First-principles data

| Formula | Symmetry | Case | measured | Method | Remark | Result |
|---|---|---|---|---|---|---|
| MgSc2SnO6 | R3 | at 8 GPa | - | DD-r2SCANH | - | theoretical smallest direct gap 7.095 eV |
| Ca2ZnNAs | P2_1/m | - | - | DFT-PBEsol | - | formation energy -0.92 eV/atom |
| ScTiP2 | R-3m | - | - | DFT-PBEsol | - | density of states within about 0.2 eV of the Fermi level 0.498 states/eV per atom; mean Fermi velocity 4.476 10⁵ m/s |
| YTaGe | P4/nmm | - | - | vdW-DF3-opt2 | - | volume 20.7 Å³/atom |
| BaSrMg | Imma | on the lattice of BaCaMg | - | vdW-DF2 | - | density of states within about 0.2 eV of the Fermi level 1.236 states/eV per atom |
| ordered In2S2Te0.5Se0.5 | Imm2 | - | - | PET-OMAD-S (machine-learned potential) | - | formation energy -0.48 eV/atom |
| rock-salt PbSe | Fm-3m | - | zone-centre TO phonon 44 cm⁻¹ (300 K) | DFT (r2SCAN) | without LO-TO splitting | highest zone-center phonon frequency 30 cm-1 |
| SrMgAsH | P3m1 | - | - | DFT-PBEsol | doubtful: it relaxed to a cell whose proportions differ from the given one's by over 8% | formation energy -0.81 eV/atom |
| HfNb5 | Cmmm | at 7.5 GPa | - | DFT (r2SCAN) | - | density of states within about 0.2 eV of the Fermi level 1.322 states/eV per atom |
| LaPbSbO6 | P312 | at 10 GPa | - | G0W0+BSE | - | refractive index at 589 nm with excitons 1.981 |
| Nb4CN3 | P-3m1 | - | - | DFT (r2SCAN) | - | resistivity from phonons at 300 K (in the basal plane) 22.11 μΩ cm; resistivity from phonons at 300 K (along c) 53.75 μΩ cm; electron-phonon coupling constant λ 0.312; electrons' mean free path at 300 K 8.455 nm |
| SrCa5Te6 | C2/m | - | - | hybrid DFT (HSE06) | - | volume 33.3 Å³/atom |
| TiW | I4/mmm | - | - | r2SCAN+SOC | - | theoretical band gap 0.00 eV |
| La4CoIr3Ge4 | I-42m | - | - | PET-OMat-S (machine-learned potential) | - | transverse speed of sound in a polycrystal 1.954 km/s; elastic Debye temperature 230.0 K |
| ferroelectric orthorhombic HfO2 | - | - | HfO2 (phase not stated): electronic permittivity 4 (from refractive index squared), refractive index 1.95 (infrared) | r2SCAN+D3(BJ)-ATM | - | mean electronic relative permittivity 4.700; long-wavelength refractive index (mean over directions) 2.168 |
| Rb2CaMgAs2 | P-4m2 | on the lattice of K2CaMgAs2 | - | TPSSh | - | theoretical smallest direct gap 2.177 eV |
| anti-Ruddlesden-Popper Sr4Sb2O | I4/mmm | - | - | hybrid DFT (HSE06) | - | theoretical smallest direct gap 1.704 eV; hole mass (harmonic mean over directions) 0.296 m_e |
| Hf2CdN | Cmcm | - | - | DFT (r2SCAN) | - | formation energy -1.01 eV/atom |
| SrCu2O2 | I4_1/amd | - | optical gap 3.3 eV (tetragonal, direct, approximate) | DSH | - | theoretical smallest direct gap 4.200 eV |
| PbGeSi4 | Cm | - | - | DFT-PBEsol | - | density of states within about 0.2 eV of the Fermi level 0.055 states/eV per atom; shear modulus (Hill average) 44.53 GPa; Young's modulus (Hill average) 110.8 GPa; Poisson's ratio (Hill average) 0.244; longitudinal speed of sound in a polycrystal 5.285 km/s; transverse speed of sound in a polycrystal 3.076 km/s |
| Ga4AlN2As3 | R3m | +1% biaxial strain in the (0001) plane, other dimensions held | - | hybrid DFT (HSE06) | - | theoretical band gap 0.00 eV |
| LaTeF | P4/nmm | - | - | DFT-PBEsol | - | theoretical smallest direct gap 0.446 eV |
| GaN | - | - | band gap 3.39 eV (bulk) | DFT (LDA) | - | theoretical smallest direct gap 2.046 eV |
| CaS3 | Aea2 | - | - | DFT-PBEsol | - | volume 21.3 Å³/atom |